Calculated properties

[scalar-relativistic ωB97M-V] Tc–Sb pair (neutral atoms, isolated), lowest state found, referenced to the free atoms (remark: not checked against measurements): interatomic potential at 0.8 Å = 613.6 eV, interatomic potential at 0.9 Å = 384.5 eV, interatomic potential at 1 Å = 250.2 eV, interatomic potential at 1.1 Å = 165.1 eV, interatomic potential at 1.2 Å = 109.3 eV, interatomic potential at 1.3 Å = 72.23 eV
[CCSD(T)//ωB97X-D3(BJ)] fragmentation of an isolated PH2(NH2) molecule into PH2⁻ and NH2 upon electron attachment (remark: not checked against measurements): thermodynamic energy threshold E_thr at 0 K = 1.95 eV